DFT results

formula	space group	case	functional	result
CsNi2Se3	R-3m	-	HSE06 hybrid DFT	theoretical band gap Eg 1.01 eV
zincblende mercury selenide	-	temperature: 300, doping: 20	r2SCAN meta-GGA	conductivity effective mass at an electron concentration of 10²⁰ cm⁻³ and 300 K 0.23 m_0; complexity factor Nv*K* at an electron doping level of 10²⁰ cm⁻³ and T = 300 K 0.6; conductivity effective mass at a hole concentration of 10²⁰ cm⁻³ and 300 K 0.69 m_0; Nv*K* for holes (p = 10²⁰ cm⁻³, T = 300 K) 1.6; p-type PF_max (best axis, 300 K, τ = 10 fs) 5.8 μW/(cm K²)
triclinic Br3Cl5NaNb	P1	-	r2SCAN+rVV10	ρ 3.14 g/cm^3; energy above the lowest-energy combination of other phases 29 meV/atom; E_coh 3.16 eV per atom
cubic Ni3Sb4Th3	I-43d	-	r2SCAN meta-GGA	enthalpy of formation -1.00 eV per atom
alpha-boron oxide	-	-	HSE06 hybrid DFT	magnetic moment 0.00 μB/atom
tetragonal Ca8H2OSb4	I4/mmm	-	r2SCAN meta-GGA	ρ 3.78 g/cm^3; E_coh 3.72 eV per atom
rocksalt AsPa	-	-	PBEsol, quasi-harmonic to first order	average linear thermal expansion coefficient at room temperature (PBEsol) 6.2 ppm/K; linear thermal expansivity α averaged from 300 K to 1000 K using the PBEsol functional 7.0 ppm/K; mode-averaged Grüneisen parameter at room temperature calculated with the PBEsol functional 1.32
orthorhombic I4Na2Sn	Cmcm	-	an independent-particle absorption spectrum (r2SCAN+rVV10, shifted to HSE06's gap)	birefringence (λ = 589 nm) 2.647; real part of the complex refractive index at 589 nm 3.44; theoretical offset of the absorption edge above Eg 0.06 eV